First-principles data

Formula, Space group, System, Method, Remark, Result
BaTlAs(11-20) slab, #156, 11.5 Å film, HISS+SOC, -, calculated smallest direct gap 1.224 eV
La2Ir2Pt2P3(1 0 0) slab, #119, 4.1 Å film, r2SCAN, -, density of states within about 0.2 eV of the Fermi level 0.585 states/eV per atom
MgLa3Al2(10-10) slab, #164, 9.3 Å film, HSE06, -, work function 3.2 eV
Zr4AuAs, #124, -, PBEsol, -, bulk modulus 131 GPa
CaSc2MoO6, #146, "point defect Cl_O (4-fold site), 1 in 24", PBEsol, -, substitution energy 3.5 eV
Zn3Al2Sn3N8, #81, "point defect Sc_Al (site 2 of 2), 1 in 4", LDA, -, calculated widest gap near the Fermi level 0.794 eV; calculated gap between filled and empty levels 0.794 eV
ordered Mg0.5Hg0.5SiAs2, #40, -, LDA, doubtful: it includes the strain energy of another functional's geometry, energy of formation -0.1 eV per atom
TaNb6Ru7(1 0 0) slab, #12, 9.2 Å film, r2SCAN, -, surface energy 2.7 J/m²
BaCu2O2, I41/amd, "Re substituting for Cu, 1 in 12", r²SCAN+D3(BJ), -, substitution energy 3.0 eV
Y3PdIn5, P31m, "neutral Pd interstitial, 27-atom cell", HSE06, -, density of states within about 0.4 eV of the Fermi level 0.260 states/eV per atom
ordered Ba0.5Sr0.5Ni2Zn3, #38, -, PBEsol, -, volume 17 Å³ per atom
ZrMoS2Te2, #8, -, r²SCAN+rVV10, -, density of states within about 0.4 eV of the Fermi level 0.590 states/eV per atom